Computed values

At the HSE06 level, a Pt–Sb defect pair ($\mathrm{Pt_{Si}}$–$\mathrm{Sb_{Si}}$) in diamond cubic Si (space group Fd$\bar{3}$m, no. 227) (net spin moment: 1 μB for charge 0, 0 μB for charge -1) (remark: the spin is unsure; such values missed their lab check) shows a photoluminescence linewidth at 0 K for recombination of a valence-band hole with the defect in charge state -1 of 0.11 eV.
At the HSE06 level, C on Si's site next to interstitial C in 4H-SiC (space group P63mc) (4H polytype, charge -1, spin 1/2, on the quasi-cubic site of Si, about Cs symmetry, nucleus: Si with 4 C at 1.88 Å, 2.72 Å from the atom with the most spin, mean of 2 alike) (remark: the isotropic part lacks core polarization) shows an isotropic HFCC of ²⁹Si of -64.7 MHz and a silicon-29 dipolar hyperfine coupling constant (A∥ − A$_{iso}$)/2 of -3.61 MHz.
At the LAK with a full core hole on r²SCAN geometries level, an O atom (neighbours Ga at 1.81 Å (which has 5 O), Ga at 1.89 Å (5 O), Ga at 1.95 Å (5 O)) in In-Ga-Zn oxide (amorphous, 1:4:1 metal atomic ratio) (no defects, quench #8, broadening = 1 eV, energy calibrated to expt. ZnO peak) (remark: such values missed their lab check; a learned potential made the glass) shows an E$_{onset}$ (O K-edge, σ = 0.25 Mb) of 532.59 eV, a centre of gravity of the oxygen K-edge X-ray absorption spectrum over 528–548 eV of 539.33 eV, a 1st peak energy in O K-XANES (of 3 peaks) of 534.1 eV, an absorption peak position E$_{peak}$ at the O K edge (peak 2 of 3) of 538.4 eV and an O K-edge XAS peak energy E$_{peak}$ (3rd of 3) of 540.8 eV.
According to HSE06 on r²SCAN geometries, an O atom (of a hydroxyl; neighbours Zn at 1.98 Å (which has 4 O), In at 2.27 Å (5 O), In at 2.31 Å (5 O); H at 0.988 Å; 0.99 Å from the defect) at two interstitial H from a split H2 (charge 0; as one H on metal and a hydroxyl; the metals nearest to either H are Zn at 1.6 Å, Zn at 2.5 Å, In at 2.6 Å, In at 2.6 Å and In at 2.8 Å) in In-Ga-Zn oxide (amorphous, 1:1:2 metal atomic ratio) (remark: such values missed their lab check; a learned potential made the glass) has a C_Q(¹⁷O) of -4.66 MHz and a quadrupolar asymmetry parameter η$_Q$ of 0.30.
At the HSE06 level, an Y–H defect pair ($\mathrm{Y_{Hf}}$–$\mathrm{H_{i}}$) in monoclinic HfO$_2$ (space group P2$_1$/c, no. 14) (net spin moment: 1 μB for charge +1, 0 μB for charge 0) shows a configuration coordinate displacement ΔQ for the +1/0 transition of 3.35 amu^½ Å and a maximum atomic displacement between charge states +1 and 0 of 0.16 Å.
According to ωB97M-V/SMD//B3LYP-D4, the aqueous cleavage of the Zr-O bond of Zr(OH)2F-OZr(OH)3 (a cluster model of ZrO2) by HF with H3O⁺ (3 further explicit waters, etchant at 1 mol/L, its parts already together, a path on which the metal first binds the new group) (remark: this method missed its lab check; includes the metal's uptake of water; the metal may hold too few waters; forms with a further bridge, which can be much lower, were left out) has a ΔG of the reactant complex vs. separated reactants (25 °C) of -142.3 kJ mol⁻¹, a Gibbs free energy change at 25 °C from the separated reactants to transition state 1 (Zr-F bond-forming step) of -107.6 kJ mol⁻¹, a Gibbs free energy change from the isolated reactants to the second transition state (involving 2 H transfers) at 25 °C of -138.4 kJ mol⁻¹ and a Gibbs free energy change from the isolated reactants to transition state 3 (zirconium–oxygen bond scission) at 25 °C of -130.5 kJ mol⁻¹.
According to rev-vdW-DF2, the surface step SiH$_2$OC(CF$_3$)(CHC(CF$_3$)(O))* → SiHOC(CF$_3$)(CHC(CF$_3$)(O))* + H* on the Rh(100) surface (remark: the saddle is mainly another motion than the bond's breaking; further bonds break past the saddle) has a breaking Si-H bond distance at the TS of 1.52 Å, a rigid-slab imaginary frequency at the first-order saddle point, given as a positive number of 69 cm^-1, a net Bader charge of the adsorbate at the transition state of -0.46 e and a ZPE correction to E$_a$,fwd of -0.03 eV.
At the harmonic transition-state theory on rev-vdW-DF2 level, SiH$_2$Cl$_2$* → SiHCl$_2$* + H* on the Si-terminated CoSi$_2$(111) surface with 0.7 iPr-DAD/nm² preadsorbed (1.49 nm² cell, iPr-dad: 1,4-diisopropyl-1,4-diazabutadiene) (remark: this method missed its lab check on clean surfaces' barriers; the saddle is mainly another motion than the bond's breaking) shows a decadic logarithm of the forward rate coefficient in s⁻¹ at 200 °C of 8.4, a decadic logarithm of the forward rate coefficient in s⁻¹ at 300 °C of 9.0, a decadic logarithm of the forward rate coefficient in s⁻¹ at 400 °C of 9.5, a log10 of the reverse rate constant in s⁻¹ at 300 °C, per site at unit coverages of -0.6 and a log10(reaction probability per collision from the gas) at 300 °C, site blocking by the layer ignored of -3.1.
At the RPBE//r²SCAN+rVV10 level, the etch step (*N)SiF3 + COF2(g) → *N(COF) + SiF4(g) (COF2 breaking the last Si-N back bond; once the site has reacted with 2 HF) on β-Si$_3$N$_4$(0001) with a mixed termination of 6.0 NH and 6.0 F per nm² (cell area 1.50 nm²) (remark: not checked against measurements) shows an initial-state adsorption energy E$_{ad}$ (negative for binding) of 0.14 eV, an overall reaction energy (isolated reactants to isolated products) of -1.05 eV, a reaction energy E$_{rxn}$ (separated reactants to separated products, best of the sites sampled) of -1.19 eV and a ΔE (separated reactants → adsorbed products) of -0.88 eV.
At the harmonic transition-state theory on rev-vdW-DF2 level, the reaction CoCp(CO)2* → CoCp(CO)* + CO* on Co/Si-terminated CoSi(100) precovered with 20.5 Co per nm² (1.56 nm² cell) (remark: this method missed its lab check on clean surfaces' barriers; no saddle was found on the path; may be too fast, as any rise to the separated fragments isn't counted) shows a log₁₀ of the surface reaction probability per collision from the gas phase at 300 °C of 0.0.
According to transition-state theory on HSE06-D3(BJ)//r²SCAN+rVV10 with a ωB97M-V cluster correction, the reaction O-GaMe2* + iPrOH → O-GaMe(OiPr)* + CH4 (co-reactant's ligand exchange; following O-H* + GaMe3 → O-GaMe2* + CH4; the grafted Ga is bonded to one O and one OH of the surface) on α-cristobalite SiO2(101) with 4.9 single silanols per nm² (1.63 nm² cell) (remark: r2SCAN+rVV10 missed its lab check on barriers) has a base-10 logarithm of the forward reaction rate constant (s⁻¹) from the adsorbed complex at 100 °C of -3.5, a base-10 logarithm of the forward reaction rate constant (s⁻¹) from the adsorbed complex at 200 °C of 0.0, a base-10 logarithm of the forward reaction rate constant (s⁻¹) from the adsorbed complex at 300 °C of 2.3 and a base-10 logarithm of the forward reaction rate constant (s⁻¹) from the adsorbed complex at 400 °C of 3.9.
At the r²SCAN ΔSCF on r²SCAN+rVV10 geometries level, an N atom (in C4H11N2Zr; bonded to 2 C and Zr, and to Zr of the surface) of the adsorbed product of the step O-Zr(NMe2)3* → O-Zr(NMe2)(NMeCH2)* + HNMe2 (earlier: Zr(NMe2)4 binds at O-H and loses NMe2 as HNMe2) on hydroxylated monoclinic ZrO$_2$ ($\bar{1}$11) facet with 4.5 μ-OH groups per nm² (surface coverage 0.75 nm⁻²) (remark: not checked against measurements; the product may have lower forms) shows a nitrogen 1s binding energy minus that of nitrogen bonded to 2 carbon atoms and one zirconium atom in gaseous Zr(NMe2)4 of -0.23 eV, an initial-state component of the N 1s chemical shift with respect to nitrogen bonded to 2 C and one Zr in gaseous tetrakis(dimethylamino)zirconium of 0.79 eV and a screening part of the nitrogen 1s chemical shift, ref. N bound to 2 C and Zr in gaseous TDMAZ of -1.02 eV.